First-principles data

RhRuP (F-43m, #216)
functional: PET-OMat-S (machine-learned potential)
compression modulus: 240 GPa

ZnZrPd2 (P63/mmc), on the lattice of MgZrPd2
functional: hybrid DFT (HSE06)
compression modulus: 117 GPa

Al8Cu3NiRu4 (Amm2, #38)
functional: PET-OMat-S (machine-learned potential)
compression modulus: 155 GPa

Nb5Cu2 (I4/mmm)
functional: DFT (r2SCAN)
compression modulus: 172 GPa

Sc2Ir3PdSi4 (P-4m2)
functional: DFT (r2SCAN)
compression modulus: 187 GPa

CO2 (P4_2/mnm, #136), 1.5 GPa
functional: PET-MAD-S 1.6+D3(BJ) (machine-learned potential)
compression modulus: 19 GPa
experimental value: CO2 (I, Pa-3) at ambient pressure: bulk modulus = 6.1 GPa

Al23Ta4 (P6_3/mmc, #194)
functional: DFT-PBEsol
compression modulus: 104 GPa

Gd3TiO (P-4m2), on the lattice of Gd3ZrO
functional: DFT (r2SCAN)
remark: doubtful
compression modulus: 62 GPa

Ba2SrInO (P4/mmm)
functional: hybrid DFT (HSE06)
compression modulus: 34 GPa

AlTl8 (I4/mmm, #139)
functional: PET-OMat-S (machine-learned potential)
compression modulus: 24 GPa

VZr2HfTe8 (P2/m, #10)
functional: r²SCAN+D3(BJ)
compression modulus: 29 GPa

VTi3C3N (R3m, #160)
functional: DFT-PBEsol
compression modulus: 291 GPa

CoCa8 (Fm-3m, #225)
functional: hybrid DFT (HSE06)
compression modulus: 18 GPa

Al6Si5 (R-3c, #167)
functional: DFT-PBEsol
compression modulus: 81 GPa

C6H18B3Cl6N3Si3 (R3c)
functional: rVV10
compression modulus: 12 GPa

Fe4MnV (F-43m, #216)
functional: DFT (r2SCAN)
remark: doubtful
compression modulus: 138 GPa

Zr5HfC3N3 (Cm, #8)
functional: PET-MAD-S 1.6 (machine-learned potential)
compression modulus: 220 GPa

SnAg2BeSe4 (I-4, #82)
functional: MACE-MPA-0 (machine-learned potential)
compression modulus: 48 GPa

Sn9Si2C (P3m1, #156)
functional: MACE-MPA-0 (machine-learned potential)
compression modulus: 46 GPa

Ba4PTe2Br (I4/mmm, #139)
functional: DFT (r2SCAN)
compression modulus: 30 GPa

ZnCuNiSr (R3m, #160)
functional: MACE-MPA-0 (machine-learned potential)
compression modulus: 47 GPa

ScPtAg2 (P4/mmm)
functional: DFT (r2SCAN)
compression modulus: 124 GPa

Fe2Ca3O5Br2 (I4/mmm, #139)
functional: MACE-MPA-0 (machine-learned potential)
compression modulus: 46 GPa

BiKSSe (R3m, #160), 50% unlike-species pairs, R3m ordering
functional: PET-OMAD-S+D3(BJ) (machine-learned potential)
compression modulus: 42 GPa

C16H22Br6F2Sb2Sn (P-1, #2)
functional: rVV10
compression modulus: 11 GPa

TiTcPtAl (F-43m)
functional: PET-OMat-S (machine-learned potential)
compression modulus: 199 GPa

AlZrHf (P6_3/mmc, #194)
functional: DFT (r2SCAN)
compression modulus: 113 GPa

vacancy-ordered double perovskite Rb2SeBr6
functional: PET-MAD-S 1.6 (machine-learned potential)
compression modulus: 13 GPa

ScV2 (P6/mmm)
functional: DFT-PBEsol
compression modulus: 126 GPa

Sc3Sb2Se (Immm, #71)
functional: DFT (r2SCAN)
compression modulus: 74 GPa

Fe9Ge (C2/m, #12)
functional: MACE-MPA-0 (machine-learned potential)
compression modulus: 196 GPa

Hg2Zn3S4Se (I-4m2)
functional: PET-MAD-S 1.6 (machine-learned potential)
compression modulus: 64 GPa